DFT results

Zn on the La site (Zn_La) in hexagonal lanthanum oxide (P-3m1, #164) was studied in r²SCAN with HSE06 band edges (remark: a further charge may be stable; this method missed its lab check), where its highest stable defect charge state equals 1 e and its lower limit of the stable charge states equals -3 e. HfI4 on Ru(0001) bearing a (2×2) quarter layer of O at hcp sites (molecular adsorption, coverage 0.99 nm⁻²) was studied in r²SCAN+rVV10 (remark: not checked against measurements; partly dissociated, with a bond stretched by over 18%; a bond of the surface opens), where its energy of adsorption, negative when adsorption is favorable equals -4.64 eV. vacant O site near the boundary between non-crystalline SiO2 and non-crystalline InGaZnO4 (distance to interface 1 = 3.3 Å, in a-InGaZnO4, nearest neighbors 1 × Ga, 1 × In, 2 × Zn) was studied in r²SCAN (remark: one site in one model; one charge is only metastable; the glass itself may hold the carrier; includes a wider rearrangement of the stack; not converged with the cell's size; a lower structure may be missing; the same calculation in HSE06 missed its lab check), where its defect level (+2/0) above EV of a-InGaZnO4 equals 1.96 eV. Ti(CH3)2Cp2 adsorbed on Si-terminated C54-TiSi2(111) precovered with 17.6 Ti per nm² (1.82 nm² surface supercell) was studied in r²SCAN+rVV10//rev-vdW-DF2 (remark: the same calculation in rev-vdW-DF2 missed its lab check on clean surfaces; the program warned about an electronic state; it may split as it lands), where its Ead (negative = bound) equals -3.06 eV.